DFT-HSE06 run on (11-20)-oriented Ag2Ca2Ge2La surface (R-3m), slab thickness = 9.1 Å finished: electronic density of states near the Fermi level (within about 0.2 eV) = 0.315 states/eV per atom
r2SCAN+D3(BJ) run on (100)-oriented B2CY surface (Pbam), slab thickness = 6.7 Å finished: electronic density of states near the Fermi level (within about 0.2 eV) = 0.144 states/eV per atom
DFT-r2SCAN run on Fe8Sn (I4/mmm) (remark: doubtful: it relaxed to a cell whose proportions differ from the given one's by over 8%) finished: electronic density of states near the Fermi level (within about 0.2 eV) = 0.674 states/eV per atom, spin polarization around the Fermi energy = -51.26 %, largest on-site spin moment = 2.866 μB
optB88-vdW run on IrRh2 (I41/amd), (001) surface, 5.7 Å film finished: electronic density of states near the Fermi level (within about 0.2 eV) = 1.488 states/eV per atom
DFT-PBEsol run on (101)-oriented β-MoNi4 surface, slab thickness = 11.9 Å finished: electronic density of states near the Fermi level (within about 0.2 eV) = 1.026 states/eV per atom
DFT-PBEsol run on Mg2Pd4Sc3 (P-3m1) finished: electronic density of states near the Fermi level (within about 0.2 eV) = 0.770 states/eV per atom, modulus of rigidity (Hill average) = 20.04 GPa, isotropic Young's modulus in the Voigt–Reuss–Hill (VRH) scheme = 56.19 GPa, C11 = 153.3 GPa, C12 = 84.63 GPa, C13 = 58.65 GPa
DFT-HSE06 run on Co2Mo2W (I4mm) finished: electronic density of states near the Fermi level (within about 0.2 eV) = 0.421 states/eV per atom, spin polarization around the Fermi energy = -11.97 %, largest on-site spin moment = 1.690 μB
DFT (LDA) run on (11-20)-oriented hexagonal tantalum disilicide surface, slab thickness = 5.6 Å finished: electronic density of states near the Fermi level (within about 0.2 eV) = 0.594 states/eV per atom
rev-vdW-DF2 run on RuB (ruthenium monoboride), (11-20) film, with a thickness of about 7 Å finished: electronic density of states near the Fermi level (within about 0.2 eV) = 0.562 states/eV per atom
BLYP run on MgIrGe (P4/nmm), (100) surface, 10.2 Å film finished: electronic density of states near the Fermi level (within about 0.2 eV) = 0.422 states/eV per atom
r2SCAN+SOC run on (110)-oriented Cu4Si2Y3 surface (C2/m), slab thickness = 7.6 Å finished: electronic density of states near the Fermi level (within about 0.2 eV) = 0.586 states/eV per atom
DFT-r2SCAN run on (100)-oriented AuZr8 surface (I4/mmm), slab thickness = 19.1 Å finished: electronic density of states near the Fermi level (within about 0.2 eV) = 1.175 states/eV per atom
DFT-r2SCAN run on TaNi (P4/nmm), (001) surface, 17.3 Å film finished: electronic density of states near the Fermi level (within about 0.2 eV) = 0.663 states/eV per atom
DFT-PBEsol run on (110)-oriented Hf5NbRh4 surface (P4/mmm), slab thickness = 4.7 Å finished: electronic density of states near the Fermi level (within about 0.2 eV) = 0.850 states/eV per atom
r2SCAN-L run on B19 TiPt (Pmma) finished: electronic density of states near the Fermi level (within about 0.2 eV) = 0.964 states/eV per atom, avg. Fermi velocity vF = 3.509 10⁵ m/s
WC run on (11-20)-oriented Al4CoRhRu2 surface (R3m), slab thickness = 4.2 Å finished: electronic density of states near the Fermi level (within about 0.2 eV) = 0.914 states/eV per atom, spin polarization around the Fermi energy = -31.69 %, largest on-site spin moment = 1.321 μB
r2SCAN+rVV10 run on MnRh3Ti4 (P4/mmm) finished: electronic density of states near the Fermi level (within about 0.2 eV) = 0.840 states/eV per atom
optB88-vdW run on (100)-oriented Al9TaTi2 surface (C2/m), slab thickness = 6.8 Å finished: electronic density of states near the Fermi level (within about 0.2 eV) = 0.837 states/eV per atom
DFT-HSE06 run on (110)-oriented Au8Mg2Pd surface (C2/m), slab thickness = 3.9 Å (remark: doubtful: the cells may differ in a second way, such as a distortion that only some of them made, so their differences needn't come from the stated change) finished: electronic density of states near the Fermi level (within about 0.2 eV) = 0.261 states/eV per atom
PBEsol+D3(BJ) run on (110)-oriented AsIn2P surface (P4/mmm), slab thickness = 8.3 Å finished: electronic density of states near the Fermi level (within about 0.2 eV) = 0.719 states/eV per atom
DFT-HSE06 run on (001)-oriented Al5Ni2 surface (C2/c), slab thickness = 16.5 Å finished: electronic density of states near the Fermi level (within about 0.2 eV) = 0.284 states/eV per atom
DFT-r2SCAN run on ZrPo (P63/mmc) finished: electronic density of states near the Fermi level (within about 0.2 eV) = 0.339 states/eV per atom
optB88-vdW run on La2OSn, (001) film, approximately 9 Å thick, indexed in the unit cell of the ordered structure finished: electronic density of states near the Fermi level (within about 0.2 eV) = 0.264 states/eV per atom
MS1 run on MgYAuAg (F-43m) finished: electronic density of states near the Fermi level (within about 0.2 eV) = 0.544 states/eV per atom, avg. Fermi velocity vF = 6.703 10⁵ m/s
DFT-PBEsol run on Ti2Se (C2/m), (001) surface, 9.1 Å film finished: electronic density of states near the Fermi level (within about 0.2 eV) = 0.897 states/eV per atom
vdW-DF2 run on TiCoAl (P63/mmc), (10-10) surface, 3.6 Å film finished: electronic density of states near the Fermi level (within about 0.2 eV) = 1.084 states/eV per atom
DFT-HSE06 run on (001)-oriented GeTa surface (P213), slab thickness = 7.6 Å finished: electronic density of states near the Fermi level (within about 0.2 eV) = 0.347 states/eV per atom
HSEsol run on (110)-oriented AlMnV4 surface (P4/mmm), slab thickness = 4.2 Å finished: electronic density of states near the Fermi level (within about 0.2 eV) = 0.944 states/eV per atom
rMS-RPBEl run on Hf6PtTe2 (P-62m), (10-10) surface, 19.8 Å film finished: electronic density of states near the Fermi level (within about 0.2 eV) = 0.752 states/eV per atom
DFT-PBEsol run on (010)-oriented AlPt5 surface (Cmmm), slab thickness = 11.7 Å (remark: doubtful) finished: electronic density of states near the Fermi level (within about 0.2 eV) = 0.785 states/eV per atom
DFT-HSE06 run on NbTi2, (001) film, around 13 angstroms thick, outermost titanium swapped out for hafnium finished: electronic density of states near the Fermi level (within about 0.2 eV) = 1.281 states/eV per atom
DFT (LDA) run on B19 IrW finished: electronic density of states near the Fermi level (within about 0.2 eV) = 0.615 states/eV per atom, avg. Fermi velocity vF = 5.879 10⁵ m/s